* F₆K₂Pb [P3̄m1]: r2SCAN+rVV10 hole effective mass in the heaviest direction 10.52 m_0, VB1–VB2 splitting at the VBM 0.20 eV, smallest splitting between the lowest and next conduction bands near the conduction band minimum 5.00 eV, minimum energy spacing between the highest and second-highest valence bands near the band edge 0.00 eV
* YGaF6 [R-3]: r2SCAN+rVV10 hole effective mass in the heaviest direction 12.21 m_0, VB1–VB2 splitting at the VBM 0.10 eV, smallest splitting between the lowest and next conduction bands near the conduction band minimum 1.60 eV, minimum energy spacing between the highest and second-highest valence bands near the band edge 0.00 eV, energy separation between the CBM and the opposite-spin conduction band edge 0.00 eV, magnitude of the exchange splitting of the valence band edge 0.00 eV
* cristobalite-type BAsO4 [I-4]: r2SCAN+rVV10 hole effective mass in the heaviest direction 3.39 m_0, VB1–VB2 splitting at the VBM 0.30 eV, smallest splitting between the lowest and next conduction bands near the conduction band minimum 2.93 eV, minimum energy spacing between the highest and second-highest valence bands near the band edge 0.00 eV
* O₈P₂Pb₂Sn [C2/c]: r2SCAN meta-GGA hole effective mass in the heaviest direction 5.43 m_0, VB1–VB2 splitting at the VBM 0.44 eV, smallest splitting between the lowest and next conduction bands near the conduction band minimum 0.62 eV, minimum energy spacing between the highest and second-highest valence bands near the band edge 0.01 eV, energy separation between the CBM and the opposite-spin conduction band edge 0.00 eV, magnitude of the exchange splitting of the valence band edge 0.00 eV